Simulation summary

1. In₂Ga₂AlN₅ (space group Cm): DFT (PBEsol) K0 166 GPa
2. Ga₂AlB₂As₅ (space group R3m), (112̄0) face, film 3.7 angstroms in thickness: GAM E_vac − E_VBM 5.24 eV
3. CsRhSe2 (space group R3m): DFT (PBEsol) elastic constant C33 85.10 GPa, elastic constant C44 27.42 GPa, νH 0.280, speed of sound (longitudinal, polycrystalline) 3.853 km/s, polycrystalline transverse sound velocity 2.128 km/s, elastic Debye temperature θD 242.1 K
4. RuNiCu₂ (space group R3m), (112̄0) face, film 6.4 angstroms in thickness: HSE06 hybrid DFT (remark: doubtful: the cells may be in different spin or electronic states, so their differences needn't come from the stated change) density of states within about 0.2 eV of the Fermi energy 0.290 states/eV per atom
5. BaMg6Ag2Au2 (space group Amm2): HSE06 hybrid DFT (remark: doubtful: it includes the strain energy of another functional's geometry) E_f -0.37 eV atom⁻¹
6. BaGa₄O₇ (space group P6₃/m): DFT-LDA (remark: doubtful: it includes the strain energy of another functional's geometry) E_f -2.46 eV atom⁻¹
7. LaPSe (space group Pnma): MS1 theoretical largest gap near EF 0.299 eV, theoretical energy gap between occupied and unoccupied states 0.299 eV
8. Sn₆Se₂S₃ (space group C2): PET-OMAD-S (machine-learned potential) maximum zone-centre phonon frequency ω_max of the modelled cell 209.4 1/cm
9. VCu₅Al₂ (space group Pmmm), neutral Al_Cu (next to 4 Al, 2 Cu and 2 V), 32-atom cell, chemical potentials of the pure elements: DFT (PBEsol) E_f 0.25 eV
10. Zr3CoGe2 (space group Pnma), (001) surface, 15.6 Å film: HSE06 hybrid DFT theoretical E_gap 0.00 eV
11. Sc₄Sb₃Te (space group Cmmm): DFT (PBEsol) volume per atom 24.5 Å^3/atom
12. CaCoS₂O₈ (space group C2/m), neutral V_O (site 2 of 3), calculated in a cell of 36 atoms: r²SCAN0 theoretical largest gap near EF 6.284 eV, theoretical energy gap between occupied and unoccupied states 6.284 eV, net spin magnetization integrated over the cell 9 Bohr magnetons, largest single-site spin moment (m_max) 2.735 Bohr magnetons
13. Si₈Ge₃C₃Sn₂ (space group Pm): SCAN+rVV10 density of states within about 0.4 eV of the Fermi energy 0.104 states/eV per atom
14. Ga8PAs7 (space group Fmm2), neutral P-on-As antisite (site 1 of 3), 32-atom cell, from the pure elements: PET-OMAD-S+D3(BJ) (machine-learned potential) E_f -0.19 eV
15. Cu₃AsS₄ (space group P4̄3m), Co_Cu, site fraction 1/12: r2SCAN meta-GGA density of states within about 0.4 eV of the Fermi energy 0.312 states/eV per atom, spin polarization near EF -2.17 %, largest single-site spin moment (m_max) 2.187 Bohr magnetons
16. Pd6Ge2S (space group P31m): EV93 density of states within about 0.4 eV of the Fermi energy 0.405 states/eV per atom